interstitial H near the a-HfO2/a-SiO2 interface, 0.8 Å deep in the amorphous HfO2 measured from interface #1, number of bonds: 1 to O for charge +1 e, 2 to Hf for charge -1 e
functional: HISS
remark: one site in one model; the same calculation in HSE06 missed its lab check
transition level above valence band of amorphous HfO2 (+1/-1): 4.25 eV